{"formula": "CaGa4", "sg": "I4/mmm", "xc": "r²SCAN+rVV10", "ρ [g/cc]": 5.41, "formation energy with respect to competing phases [meV/atom]": -28, "atomization energy per atom [eV per atom]": 3.30, "total density of states (TDOS) at E_F [per eV per atom]": 0.15}
{"formula": "L12-ordered CrPt3", "xc": "r2SCAN", "ρ [g/cc]": 17.85, "formation energy with respect to competing phases [meV/atom]": -9, "atomization energy per atom [eV per atom]": 5.47, "total density of states (TDOS) at E_F [per eV per atom]": 1.25}